P42/nmc tetragonal Hf0.5Zr0.5O2, Sr on 6.25% of cation sites, compensating O vacancies on 3.12% of O sites, in-plane lattice fixed to the polar phase's (111) plane at +2% biaxial strain, most stable orientation of this phase, one Hf15Zr15Sr2O62 special quasirandom structure by PBEsol (remark: the same calculation in r2SCAN+rVV10 missed its lab check; the tetragonal cell is distorted, and is tetragonal only on average) => relative energy (polar Pca2_1 film = 0) -16.1 meV per formula unit
antipolar orthorhombic (Pbca) ZrO2 with Nd on 6.25% of the cation sites and compensating vacancies on 1.56% of the O sites, clamped to the polar phase's (001) plane at -2% biaxial strain, in its own lowest orientation, one quasi-random Zr30Nd2O63 cell by PBEsol (remark: not checked against measurements) => relative energy (polar Pca2_1 film = 0) -32.9 meV per formula unit
monoclinic (P21/c) Hf0.5Zr0.5O2 with Sr on 3.12% of the cation sites and compensating vacancies on 1.56% of the O sites, clamped to the polar phase's (111) plane at -1% biaxial strain, in its own lowest orientation, one quasi-random Zr16Hf15SrO63 cell by HSE06 on r2SCAN+rVV10 geometries (remark: not checked against measurements; the monoclinic phase is strongly distorted) => relative energy (polar Pca2_1 film = 0) 9.6 meV per formula unit
monoclinic ZrO2 (P21/c) alloyed with La and Nb at 6.25% and 6.25% of the metal sites, respectively, in-plane lattice fixed to the polar phase's (001) plane at +2% biaxial strain, most stable orientation of this phase, one Zr28La2Nb2O64 special quasirandom structure by LDA (remark: not checked against measurements) => relative energy (polar Pca2_1 film = 0) -50.8 meV per formula unit
Zn-doped monoclinic Hf0.5Zr0.5O2 (P21/c) with Zn on 3.12% of cation sites and charge-compensating vacancies on 1.56% of O sites, in-plane lattice fixed to the polar phase's (001) plane at +2% biaxial strain, most stable orientation of this phase, one Zr16Hf15ZnO63 special quasirandom structure by HSE06 on r2SCAN+rVV10 geometries (remark: not checked against measurements) => relative energy (polar Pca2_1 film = 0) -94.4 meV per formula unit
HfO2:Al (Pca2₁, 12.5% cation-site substitution, 3.12% of O sites vacant for charge balance), in-plane lattice fixed to the polar phase's (111) plane at -2% biaxial strain, most stable orientation of this phase, one Hf28Al4O62 special quasirandom structure by r2SCAN+rVV10 (remark: not checked against measurements; a more distorted form of the stress-free polar phase is lower) => relative energy (polar Pca2_1 film = 0) 0.0 meV per formula unit
monoclinic (P21/c) ZrO2 with Zn on 3.12% of the cation sites and compensating vacancies on 1.56% of the O sites, clamped to the polar phase's (001) plane at +2% biaxial strain, in its own lowest orientation, one quasi-random Zr31ZnO63 cell by r2SCAN+rVV10 (remark: not checked against measurements) => relative energy (polar Pca2_1 film = 0) -64.5 meV per formula unit
Sc:HfO2 in the antipolar Pbca phase, 6.25 cation% Sc, with compensating V_O on 1.56% of O sites, in-plane lattice fixed to the polar phase's (111) plane at +1% biaxial strain, most stable orientation of this phase, one Hf30Sc2O63 special quasirandom structure by PBEsol (remark: not checked against measurements) => relative energy (polar Pca2_1 film = 0) -6.6 meV per formula unit
P42/nmc tetragonal HfO2, Ca on 6.25% of cation sites, compensating O vacancies on 3.12% of O sites, in-plane lattice fixed to the polar phase's (001) plane at +2% biaxial strain, most stable orientation of this phase, one Hf30Ca2O62 special quasirandom structure by r²SCAN (remark: the same calculation in r2SCAN+rVV10 missed its lab check; the tetragonal cell is distorted, and is tetragonal only on average) => relative energy (polar Pca2_1 film = 0) 6.3 meV per formula unit
Be:Hf0.5Zr0.5O2 in the antipolar Pbca phase, 3.12 cation% Be, with compensating V_O on 1.56% of O sites, in-plane lattice fixed to the polar phase's (001) plane at 0% biaxial strain, most stable orientation of this phase, one Zr16Hf15BeO63 special quasirandom structure by r²SCAN (remark: not checked against measurements) => relative energy (polar Pca2_1 film = 0) -1.1 meV per formula unit
antipolar orthorhombic (Pbca) HfO2 with Ce on 12.5% of the cation sites, clamped to the polar phase's (001) plane at +2% biaxial strain, in its own lowest orientation, one quasi-random Hf28Ce4O64 cell by r2SCAN+rVV10 (remark: not checked against measurements) => relative energy (polar Pca2_1 film = 0) -15.2 meV per formula unit
antipolar orthorhombic (Pbca) Hf0.5Zr0.5O2 with Ba on 3.12% of the cation sites and compensating vacancies on 1.56% of the O sites, clamped to the polar phase's (001) plane at +2% biaxial strain, in its own lowest orientation, one quasi-random Zr16Hf15BaO63 cell by r2SCAN+rVV10 (remark: not checked against measurements) => relative energy (polar Pca2_1 film = 0) -30.9 meV per formula unit
Lu:HfO2 in the antipolar Pbca phase, 6.25 cation% Lu, with compensating V_O on 1.56% of O sites, in-plane lattice fixed to the polar phase's (111) plane at +2% biaxial strain, most stable orientation of this phase, one Hf30Lu2O63 special quasirandom structure by HSE06 on r2SCAN+rVV10 geometries (remark: not checked against measurements) => relative energy (polar Pca2_1 film = 0) -5.0 meV per formula unit
P42/nmc tetragonal ZrO2, Be on 3.12% of cation sites, compensating O vacancies on 1.56% of O sites, in-plane lattice fixed to the polar phase's (001) plane at 0% biaxial strain, most stable orientation of this phase, one Zr31BeO63 special quasirandom structure by r2SCAN+rVV10 (remark: this method missed its lab check) => relative energy (polar Pca2_1 film = 0) 1.2 meV per formula unit
Ba:Hf0.5Zr0.5O2 in the antipolar Pbca phase, 6.25 cation% Ba, with compensating V_O on 3.12% of O sites, in-plane lattice fixed to the polar phase's (111) plane at +2% biaxial strain, most stable orientation of this phase, one Hf15Zr15Ba2O62 special quasirandom structure by HSE06 on r2SCAN+rVV10 geometries (remark: not checked against measurements; the polar phase is strongly distorted) => relative energy (polar Pca2_1 film = 0) -5.9 meV per formula unit
Be-doped monoclinic HfO2 (P21/c) with Be on 3.12% of cation sites and charge-compensating vacancies on 1.56% of O sites, in-plane lattice fixed to the polar phase's (111) plane at 0% biaxial strain, most stable orientation of this phase, one Hf31BeO63 special quasirandom structure by r2SCAN+rVV10 (remark: not checked against measurements; the monoclinic phase is strongly distorted) => relative energy (polar Pca2_1 film = 0) 31.8 meV per formula unit
P42/nmc tetragonal ZrO2:N (3.12% of anion sites) with charge-compensating V_O (1.56% of O sites), clamping: polar-phase (001) plane at 0% biaxial strain, orientation: lowest in energy for this phase, cell: Zr32O61N2 by HSE06 on r2SCAN+rVV10 geometries (remark: the same calculation in r2SCAN+rVV10 missed its lab check) => relative energy (polar Pca2_1 film = 0) 25.6 meV per formula unit
Ba-doped monoclinic ZrO2 (P21/c) with Ba on 6.25% of cation sites and charge-compensating vacancies on 3.12% of O sites, in-plane lattice fixed to the polar phase's (001) plane at +2% biaxial strain, most stable orientation of this phase, one Zr30Ba2O62 special quasirandom structure by PBEsol (remark: not checked against measurements) => relative energy (polar Pca2_1 film = 0) -38.4 meV per formula unit
Gd-doped monoclinic HfO2 (P21/c) with Gd on 6.25% of cation sites and charge-compensating vacancies on 1.56% of O sites, in-plane lattice fixed to the polar phase's (111) plane at -1% biaxial strain, most stable orientation of this phase, one Hf30Gd2O63 special quasirandom structure by HSE06 on r2SCAN+rVV10 geometries (remark: not checked against measurements; the monoclinic phase is strongly distorted) => relative energy (polar Pca2_1 film = 0) -6.9 meV per formula unit
P42/nmc tetragonal ZrO2, In on 6.25% of cation sites, compensating O vacancies on 1.56% of O sites, in-plane lattice fixed to the polar phase's (111) plane at 0% biaxial strain, most stable orientation of this phase, one Zr30In2O63 special quasirandom structure by LDA (remark: the same calculation in r2SCAN+rVV10 missed its lab check) => relative energy (polar Pca2_1 film = 0) -1.0 meV per formula unit
tetragonal (P42/nmc) Hf0.5Zr0.5O2 with Y on 12.5% of the cation sites and compensating vacancies on 3.12% of the O sites, clamped to the polar phase's (111) plane at -2% biaxial strain, in its own lowest orientation, one quasi-random Hf14Zr14Y4O62 cell by PBEsol (remark: the same calculation in r2SCAN+rVV10 missed its lab check) => relative energy (polar Pca2_1 film = 0) -24.0 meV per formula unit
tetragonal (P42/nmc) HfO2 with Y on 6.25% of the cation sites and compensating vacancies on 1.56% of the O sites, clamped to the polar phase's (001) plane at -3% biaxial strain, in its own lowest orientation, one quasi-random Hf30Y2O63 cell by LDA (remark: the same calculation in r2SCAN+rVV10 missed its lab check) => relative energy (polar Pca2_1 film = 0) -3.1 meV per formula unit
Gd:HfO2 in the antipolar Pbca phase, 12.5 cation% Gd, with compensating V_O on 3.12% of O sites, in-plane lattice fixed to the polar phase's (111) plane at 0% biaxial strain, most stable orientation of this phase, one Hf28Gd4O62 special quasirandom structure by LDA (remark: not checked against measurements) => relative energy (polar Pca2_1 film = 0) -3.0 meV per formula unit
antipolar orthorhombic (Pbca) Hf0.5Zr0.5O2 with Mg on 6.25% of the cation sites and compensating vacancies on 3.12% of the O sites, clamped to the polar phase's (111) plane at -2% biaxial strain, in its own lowest orientation, one quasi-random Hf15Zr15Mg2O62 cell by r²SCAN (remark: not checked against measurements) => relative energy (polar Pca2_1 film = 0) -12.9 meV per formula unit